DFT results

thermal Rh ALD recipe on Rh(111) with a Rh(C5H5)(COD) dose, then a dose of O3, then one of H2, doses: 10 Pa for 2 s then 100 Pa for 10 s then 100 Pa for 10 s, with 5 s purges, cod: 1,5-cyclooctadiene by a mean-field microkinetic model on optB88-vdW//rev-vdW-DF2 (worse than guessing on published processes) (remark: this model missed its lab check; the model has no sink for the precursor's carbon, so any that stays limits growth; no growth of Rh; that may be false, as this functional puts deposition too far uphill; not yet steady) -> net Rh growth per cycle at 100 °C 0.010 atoms/nm²